Simulation summary

[r2SCAN+rVV10] lead selenide (110) deposited on arsenic triselenide (010): work of separation = 0.395 J/m², shortest distance across = 3.37 Å, interface dipole = 0.177 eV
[a dielectric-dependent hybrid with spin–orbit coupling] β-Al0.5In0.5GaO3/β-Al0.75In0.25GaO3 heterostructure, (−201) orientation, at the in-plane lattice constant of β-Al0.75In0.25GaO3: electron barrier from the first layer into the second = 0.406 eV, calculated first layer's gap = 4.78 eV, calculated second layer's gap = 5.52 eV
[r2SCAN+rVV10 with HSE06 band edges] Ni(111) on CaF2(110) (fluorite structure): electron barrier = 4.32 eV
[r2SCAN+rVV10] Pnma FeB(110) on P-4m2 AlInAs2(100) [zincblende (110)] (remark: this method failed a lab check: work of separation): work of separation = 1.80 J/m²
[r2SCAN+rVV10] tantalum hemicarbide (10-10) deposited on bismuth niobate (110): shortest distance across = 1.92 Å, interface dipole = -1.05 eV
[r2SCAN+rVV10] zirconium diboride (11-20) deposited on copper(111), coincidence cell 4: work of separation = 3.68 J/m², shortest distance across = 2.09 Å, contact potential = -0.829 eV
[r2SCAN+rVV10 with HSE06 band edges] zirconium ditelluride (0001) deposited on lanthanum ferrite (110) (remark: this method failed a lab check: a barrier's change between two metals on one substrate): electron barrier = 1.97 eV, hole barrier = 1.69 eV
[r2SCAN with HSE06 band edges] scandium monosilicide/zinc selenide (110) Schottky contact (remark: this method failed a lab check: a barrier's change between two contacts on one III–V crystal; this method failed a lab check: a barrier's change between two nitrides or other such compounds on Si or Ge): electron barrier = 0.390 eV, hole barrier = 1.90 eV
[r2SCAN+rVV10] calcium selenide (100) deposited on copper indium diselenide (110): work of separation = 0.342 J/m², shortest distance across = 2.77 Å, interface dipole = -0.891 eV
[r2SCAN+rVV10] molybdenum mononitride (10-10) deposited on PrSF(001): shortest distance across = 2.52 Å, interface dipole = -0.482 eV
[r2SCAN+rVV10] tungsten mononitride (10-10) deposited on titanium diantimonide (110): work of separation = 1.74 J/m², shortest distance across = 2.06 Å, contact potential = 0.313 eV
[r2SCAN+rVV10] magnesium(0001) deposited on sodium yttrium sulfide (0001), coincidence cell 4: shortest distance across = 2.57 Å, interface dipole = 2.14 eV
[r2SCAN+rVV10 with HSE06 band edges] platinum(100)/monolayer molybdenum ditelluride junction (remark: this method failed a lab check: a barrier's change between two contacts, against spectra): electron barrier = 0.814 eV, hole barrier = 0.562 eV
[r2SCAN] Na3Pd (Fm-3m): volume = 22.8 Å³ per atom
[r2SCAN] Ta4AlC3 MAX phase: formation energy = -0.66 eV per atom
[r2SCAN+rVV10 with HSE06 band edges] gallium arsenide (110)/barium oxide (100) heterointerface, coincidence cell 2: valence offset (film less substrate) = -0.365 eV, conduction offset (film less substrate) = -2.29 eV
[r2SCAN+rVV10 with HSE06 band edges] Ca3SnO(110)/Ba2ZnBi2(010) heterointerface: valence offset (film less substrate) = 0.278 eV, conduction offset (film less substrate) = 0.487 eV
[r2SCAN+rVV10 with HSE06 band edges] strontium selenide (100)/Na3OCl(100) heterointerface: valence offset (film less substrate) = 0.857 eV, conduction offset (film less substrate) = 0.136 eV
[r2SCAN+rVV10 with HSE06 band edges] silicon carbide (110) [F-43m]/cubic cadmium selenide (110) heterointerface: valence offset (film less substrate) = 0.00955 eV, conduction offset (film less substrate) = 0.843 eV
[r2SCAN+rVV10] Ta2GaC(0001) deposited on titanium nitride (100): work of separation = 2.89 J/m², shortest distance across = 2.19 Å, contact potential = 2.35 eV
[r2SCAN+rVV10] C2/m NbSb2(20-1) on P4/nmm ZrSiS(001): work of separation = 0.509 J/m², shortest distance across = 3.20 Å, contact potential = 0.0988 eV
[r2SCAN with HSE06 band edges] TaSi2 on Ga2AsSb(001) (remark: this method failed a lab check: a barrier's change between two contacts on one III–V crystal; this method failed a lab check: a barrier's change between two nitrides or other such compounds on Si or Ge): electron barrier = 0.0633 eV, hole barrier = 0.348 eV
[HSE06] Mg3Ga2Se6 (No. 5): calculated band gap = 2.53 eV
[r2SCAN] lutetium gate on alumina (remark: a learned potential made the glass; this method failed a lab check: effective work function on HfO₂): effective work function = 3.36 eV